PdCl2 (space group C2/m) by HSE06 -> calculated least direct gap 2.68 eV
trigonal Cs2PbSnI6 (space group No. 149) by HSE06 -> volume 54 Å³/atom